Cd3BeSe3Te [P3m1] | PBEsol+D3(BJ) | average volume per atom 26 Å³/atom
InGa3Te4 [P3m1] | r2SCAN+D3(BJ) | average volume per atom 32 Å³/atom
Pb3ZrNb2O9 [P4mm], +0.8% uniaxial strain along [001] | r2SCAN | average volume per atom 14 Å³/atom
ordered Hf<sub>0.75</sub>Zr<sub>0.25</sub>O<sub>2</sub> [P-42m], +1% strain applied along the [001] axis | LDA | average volume per atom 11 Å³/atom